First-principles data

Q: What does r2SCAN meta-GGA give for a substitutional In impurity at the Zn site (In<sub>Zn</sub>) (12-fold site) in AgCu<sub>4</sub>Zn<sub>8</sub> in C2/m (1 in 16)?
A: The mean density of states in a window of roughly ±0.4 eV centred on E<sub>F</sub> is 0.174 states/eV per atom.